{"formula": "Zn2CdSe3(010) slab", "sg": "Cc", "case": "12.3 Å film", "xc": "HSE06 hybrid DFT", "mean distance to the nearest neighbour [Å]": 2.464, "distance between the film's outermost nuclei [Å]": 10.65, "shortest distance between two atoms [Å]": 2.390}
{"formula": "V", "sg": "Im-3m", "case": "Sc substituting for V, 1 in 32", "xc": "DFT (PBEsol)", "substitution energy [eV]": 1.38}
{"formula": "Sn2CuPdLa(010) slab", "sg": "P21/m", "case": "6.7 Å film", "xc": "r2SCAN meta-GGA", "mean distance to the nearest neighbour [Å]": 2.739, "distance between the film's outermost nuclei [Å]": 4.895, "shortest distance between two atoms [Å]": 2.548}
{"formula": "Cd4ZnS4Te", "sg": "Imm2", "xc": "DFT (PBEsol)", "bulk modulus [GPa]": 59}
{"formula": "VMnNi14", "sg": "P4/mmm", "case": "neutral B interstitial, 32-atom cell, from the pure elements", "xc": "r2SCAN+rVV10", "remark": "doubtful: it includes the strain energy of another functional's geometry", "formation energy [eV]": 0.11}
{"formula": "SnYCsCl6(11-20) slab", "sg": "P312", "case": "3.6 Å film", "xc": "HSE06 hybrid DFT", "electron affinity [eV]": 3.00}
{"formula": "Au5Ag4Zn4", "sg": "P-1", "case": "neutral Zn vacancy, 26-atom cell", "xc": "DFT-LDA", "density of states within about 0.4 eV of the Fermi level [states/eV per atom]": 0.299}
{"formula": "NbMoAg2Al4", "sg": "Pmm2", "case": "Pd substituting for Ag (next to 2 Ag, 6 Al, 2 Mo and 2 Nb), 1 in 8", "xc": "r2SCAN meta-GGA", "density of states within about 0.4 eV of the Fermi level [states/eV per atom]": 0.621}
{"formula": "PdTiSi", "sg": "Pnma", "xc": "MACE-MPA-0 (machine-learned potential)", "volume [Å³ per atom]": 14.9}
{"formula": "Ni2PtCo3(001) slab", "sg": "I41/amd", "case": "21.0 Å film", "xc": "r2SCAN meta-GGA", "work function [eV]": 4.57}
{"formula": "ZrMo2Se4Te2", "case": "neutral Mo vacancy (next to 3 Se and 3 Te) in a sheet, 27-atom cell", "xc": "DFT (PBEsol)", "remark": "doubtful", "work function [eV]": 4.88}
{"formula": "Al2ScYN4", "sg": "P2/m", "case": "substitutional tin on the scandium site (Sn_Sc), 1 in 4", "xc": "r2SCAN meta-GGA", "substitution energy [eV]": 5.87}